First-principles data

When AlGaS2Te in Pmm2 (2 + 2 superlattice) is calculated with r²SCAN (remark: doubtful), the electron effective mass m* is 0.52 mₑ.